Calculated properties

orthorhombic Mg-Fe-Pd-Pt compound MgFePdPt in Pmmm, 1 + 1 superlattice by GGA-PBEsol → formation energy -0.4 eV atom⁻¹
orthorhombic Gd4BiSbO4 in Pmmn, 2 + 2 superlattice by r2SCAN meta-GGA → formation energy -2.9 eV atom⁻¹
cubic Zr-Cd compound Zr3Cd in Pm-3n by r2SCAN meta-GGA → formation energy -0.1 eV atom⁻¹
rhombohedral barium lead bromide (BaPbBr) in R-3m by r2SCAN meta-GGA → formation energy -1.6 eV atom⁻¹
tetragonal Os-Al compound Os4Al in I4/m by r2SCAN meta-GGA → formation energy 0.1 eV atom⁻¹
monoclinic silver aluminum indium selenide (Ag2AlInSe4) in Pm, 1 + 1 superlattice by r2SCAN meta-GGA → formation energy -0.5 eV atom⁻¹
α′-Ag3In in Pm-3m by SG4 → formation energy -0.1 eV atom⁻¹
orthorhombic hafnium titanium nitride (Hf2TiN) in Cmmm by DFT-LDA → formation energy -1.0 eV atom⁻¹